Calculated properties

At the transition-state theory on optB88-vdW//r²SCAN+rVV10 level, Mo(CO)6 adsorbed on a full inhibitor layer of ethanol (bound by EtOH → C2H5O* + ½ H2; 6.7 per nm²), less one molecule per cell, on clean (100) surface of TiN (1.78 nm² slab cell, gas phase at 10 Pa) (remark: not checked against measurements; with estimated vibrations) shows a log₁₀ of the equilibrium fractional surface coverage of the undissociated molecule at 250 °C, reactions excluded of -6.5. At the HSE06-D3(BJ)//r²SCAN+rVV10 level, the reaction [C8H17O3P]H* + Ru(EtCp)2 → [C8H17O3P]Ru(EtCp)* + EtCpH (Ru(EtCp)2 = bis(ethylcyclopentadienyl)ruthenium) at a full inhibitor layer of octylphosphonic acid (bound by OctPO3H2 + OH* → PC8H18O3* + H2O; 4.1 per nm²), less one molecule per cell, on OH-terminated amorphous SiO2 (4.1 OH nm⁻²) (slab cell with a surface area of 1.45 nm²) (remark: not checked against measurements; one patch of a glass that a learned potential made; the reference layer relaxed to a lower form; the slab has a lower form) shows an energy change of reaction from isolated reactants to adsorbed products of 2.06 eV. At the optB88-vdW//r²SCAN+rVV10 level, the reaction Mo(NtBu)2(NMe2)* + H2 → MoH(NtBu)2* + HNMe2 on non-crystalline HfO2 with 6.7 OH groups per square nanometre and Mo(=NtBu)2(NMe2) grafted onto O by dimethylamine elimination between Mo(=NtBu)2(NMe2)2 and a surface O-H group (slab cell with a surface area of 2.39 nm²) (remark: not checked against measurements; one patch of a glass that a learned potential made) shows an apparent barrier (transition state vs. separated reactants) of 1.32 eV, an energy change of reaction from isolated reactants to adsorbed products of 0.01 eV, an overall reaction energy, separated reactants to separated products of 0.98 eV and a desorption energy of the gaseous by-product of 0.96 eV. According to rev-vdW-DF2//r²SCAN+rVV10, tricarbonyl(trimethylenemethane)ruthenium adsorbed on a full inhibitor layer of phenol (bound by phenol → C6H5O* + ½ H2; 2.5 per nm²), less one molecule per cell, on clean ruthenium (0001) surface (slab cell with a surface area of 1.57 nm²) (remark: not checked against measurements) has a molecular E_ads, negative for exothermic adsorption of -3.44 eV.